Computed values

Calculations on Ca$_{3}$CuAg$_{2}$ (space group P4/mmm, #123) with PET-MAD-S 1.6 (machine-learned potential) yield a Hill shear modulus of 18.30 GPa, a Young's modulus (Voigt–Reuss–Hill average) of 48.13 GPa, a C11 of 63.55 GPa, a C12 of 31.14 GPa, a C13 of 34.46 GPa and a C33 of 62.68 GPa.
With HSE06 hybrid DFT, we obtain for SrLaAg2P2 (space group P-3m1) a C33 of 90.72 GPa, a C44 of 35.23 GPa, a polycrystalline Poisson's ratio ν (Hill average) of 0.263, a polycrystalline longitudinal elastic wave velocity v$_{l}$ of 4.526 km s⁻¹, a transverse acoustic velocity v$_{T}$ in polycrystalline form of 2.567 km s⁻¹ and a Debye temperature (elastic) of 299.0 K.